Calculated properties

IrLu₂MgO₆ [R-3]
functional: PBEsol+SOC
net moment: 0.04 μB/atom